Calculations on the fcc iridium (001) junction containing 6.8 nitrogen atoms per square nanometre at the interface (layers listed bottom to top, close-packed directions aligned) with LAK + Landauer transport (remark: the same calculation in r2SCAN missed its lab check on sharp joins of pure metals; an idealized interface) yield a specific resistance of 0.583 fΩ m², a mean electron reflection probability of 53.6 % and a Landauer conductance per unit area of 0.9197 ×10¹⁵ S/m². With LAK + Landauer transport, we obtain for the CsCl-type NiAl(110) / about 10 Å of melt-quenched Ta3SiN2 / CsCl-type NiAl(110) junction (lowest-E of 3 small models, layers in order from the bottom up, parallel close-packed rows) (remark: the same calculation in r2SCAN missed its lab check on sharp joins of pure metals; a learned potential made the glass) a specific resistance of 3.34 fΩ m², a mean electron reflection probability of 77.4 % and a Landauer conductance per unit area of 0.2314 ×10¹⁵ S/m². With r²SCAN + Landauer transport, we obtain for the fcc copper (111) junction containing 7.5 chlorine atoms per square nanometre at the interface (bottom layer named first, in-plane close-packed rows parallel, upper lead aligned with lower lead) (remark: this method missed its lab check on sharp joins of pure metals; an idealized interface) a specific resistance of 3.69 fΩ m², a mean electron reflection probability of 80.5 % and a Landauer conductance per unit area of 0.2180 ×10¹⁵ S/m². Calculations on the Σ7 (111) twist grain boundary in fcc Rh with r²SCAN + Landauer transport (remark: this method missed its lab check) yield a specific resistance of 0.261 fΩ m², a mean electron reflection probability of 36.6 % and a Landauer conductance per unit area of 1.402 ×10¹⁵ S/m². Calculations on the bcc Mo Σ3[11̄0](778̄)/(1̄1̄4) ATGB with PBEsol + Landauer transport (remark: the same calculation in r2SCAN missed its lab check) yield a specific resistance of 0.697 fΩ m², a 1 − T̄ for electrons incident from the (778̄) grain (T̄ = mean transmission probability) of 46.4 %, a 1 − T̄ for electrons incident from the (1̄1̄4) grain (T̄ = mean transmission probability) of 47.1 % and a Landauer conductance per unit area of 0.6708 ×10¹⁵ S/m². With LAK + Landauer transport, we obtain for Al-terminated theta-CuAl₂(110) joined to Al₂-terminated theta-CuAl₂(110) through 3.3 × 10¹⁴ atoms cm⁻² of carbon (layers listed bottom to top, close-packed directions aligned) (remark: the same calculation in r2SCAN missed its lab check on sharp joins of pure metals; an idealized interface) a specific resistance of 0.807 fΩ m², a mean electron reflection probability of 41.5 % and a Landauer conductance per unit area of 0.5148 ×10¹⁵ S/m². Calculations on the Σ3 (221̄)/(001) asymmetric tilt boundary about [11̄0] in CsCl-type RuAl with LAK + Landauer transport (remark: the same calculation in r2SCAN missed its lab check on pure metals' clean boundaries) yield a specific resistance of 1.91 fΩ m², a 1 − T̄ for electrons incident from the (221̄) grain (T̄ = mean transmission probability) of 72.8 %, a 1 − T̄ for electrons incident from the (001) grain (T̄ = mean transmission probability) of 70.2 % and a Landauer conductance per unit area of 0.3743 ×10¹⁵ S/m². Calculations on the Σ53 (6-41)[11-2] symmetric tilt grain boundary in rock-salt TiN with PBEsol + Landauer transport (remark: the same calculation in r2SCAN missed its lab check on pure metals' clean boundaries) yield a specific resistance of 0.980 fΩ m², a mean electron reflection probability of 55.2 % and a Landauer conductance per unit area of 0.5631 ×10¹⁵ S/m². Calculations on the (336̄5) symmetric tilt grain boundary about the [11̄00] axis in hcp Ru with r²SCAN + Landauer transport (remark: this method missed its lab check) yield a specific resistance of 0.547 fΩ m², a mean electron reflection probability of 47.4 % and a Landauer conductance per unit area of 0.8673 ×10¹⁵ S/m². Calculations on the fcc Ir(111) / Pd3Si-terminated Fe2P-type Pd2Si(0001) junction (from bottom to top, interface supercell of 16:3 surface cells, strain no more than 1.5%, close-packed rows 21° off those of the crystal before) with PBEsol with spin–orbit coupling + Landauer transport (remark: the same calculation in r2SCAN missed its lab check on sharp joins of pure metals; an idealized interface) yield a specific resistance of 2.67 fΩ m², a mean probability of electron backscattering into the lower Ir for incidence from that side of 85.9 %, an averaged electron reflection probability from the overlying Pd₂Si side of 47.2 % and a Landauer conductance per unit area of 0.2497 ×10¹⁵ S/m². With r²SCAN + Landauer transport, we obtain for the Ru(0001) (A3)/Ir(111) (A1) heterojunction (mean of 3 small samples, listed from the bottom up, strained by up to 0.3%, close-packed rows parallel, with about 25% of the atoms exchanged at random between the two interfacial planes) (remark: this method missed its lab check on sharp joins of pure metals; the mixing is imposed, and needn't be stable) a specific resistance of 0.310 fΩ m². With PBEsol + Landauer transport, we obtain for a twin boundary on the (303̄2) plane of WC-type MoP (remark: the same calculation in r2SCAN missed its lab check on pure metals' clean boundaries; its magnetic state is unsure) a specific resistance of 2.47 fΩ m², a mean electron reflection probability of 62.4 % and a Landauer conductance per unit area of 0.2526 ×10¹⁵ S/m². Calculations on the Σ55 (9-52)[11-2] symmetric tilt grain boundary in bcc W with PBEsol with spin–orbit coupling + Landauer transport (remark: the same calculation in r2SCAN missed its lab check) yield a specific resistance of 1.71 fΩ m², a mean electron reflection probability of 57.3 % and a Landauer conductance per unit area of 0.3357 ×10¹⁵ S/m². With PBEsol + Landauer transport, we obtain for the (110)_bcc//(111)_fcc Mo/Ir interphase boundary (from bottom to top, interface supercell of 14:15 surface cells, strain no more than 1.1%, close-packed rows 11° off those of the crystal before) (remark: the same calculation in r2SCAN missed its lab check; an idealized interface) a specific resistance of 0.912 fΩ m², a mean probability of electron backscattering into the lower Mo for incidence from that side of 47.8 %, an electron reflection coefficient R (mean), top Ir side incidence of 67.0 % and a Landauer conductance per unit area of 0.6297 ×10¹⁵ S/m². With LAK + Landauer transport, we obtain for the Si-terminated fluorite CoSi2(111) / Si-terminated fluorite NiSi2(111) junction (bottom layer first, strain at most 0.7%, close-packed rows parallel) (remark: the same calculation in r2SCAN missed its lab check on sharp joins of pure metals; an idealized interface) a specific resistance of 2.21 fΩ m², an average reflection probability for electrons incident from the lower CoSi₂ of 66.5 %, an averaged electron reflection probability from the overlying NiSi₂ side of 52.8 % and a Landauer conductance per unit area of 0.2702 ×10¹⁵ S/m². Calculations on the bcc W(110) / 2 atomic planes of bcc Mo(110) / bcc W(110) junction (listed from the bottom up, strained by up to 0.4%, close-packed rows parallel) with r²SCAN + Landauer transport (remark: this method missed its lab check on sharp joins of pure metals; an idealized interface) yield a specific resistance of 0.184 fΩ m², a mean electron reflection probability of 13.0 % and a Landauer conductance per unit area of 0.7025 ×10¹⁵ S/m².